DFT results

| compound | symmetry | case | method | result |
|---|---|---|---|---|
| Y2AlIrW2O12 | P21 | - | DFT-r2SCAN | density 7.73 g/cm^3; decomposition energy (negative if stable) 33 meV per atom; cohesive energy Ec 6.56 eV/atom |
| BaLu2Sn2Se | No. 59 | (001)-oriented surface | r2SCAN+rVV10 | E_vac − EF 1.46 eV |
| CuTiTaO5 | C2/m | - | DFT-r2SCAN | V/N 14.4 Å³ per atom |
| La2NiC | No. 63 | (041)-oriented surface, ISPIN = 1 | DFT (LDA) | surface formation energy 1.09 J m⁻² |
| RbTaNb2O8 | C2/c | - | DFT-HSE06 | theoretical electronic band gap 5.00 eV |
| HfZrO4 (hafnium zirconate) | No. 2 | - | DFT-r2SCAN | shear modulus μ 98 GPa; Young modulus 251 GPa |
| AgCuGaBS4 | Pc | - | r2SCAN+rVV10 | shear modulus μ 38 GPa; Young modulus 100 GPa |
| Ti3NbGaGe7 | No. 5 | - | DFT-r2SCAN | V/N 15.9 Å³ per atom |
| Ru2ZrAl | No. 123 | - | DFT-r2SCAN | shear modulus μ 93 GPa; Young modulus 242 GPa |
| MoB2O6 | P2221 | - | DFT-r2SCAN | shear modulus μ 23 GPa; Young modulus 54 GPa |
| Y2Os3Si5 | No. 128 | - | DFT-r2SCAN | heat of formation -0.78 eV/atom |
| BaNiAs2 | No. 63 | (001)-oriented surface, ISPIN = 1 | DFT-r2SCAN | surface formation energy 0.59 J m⁻² |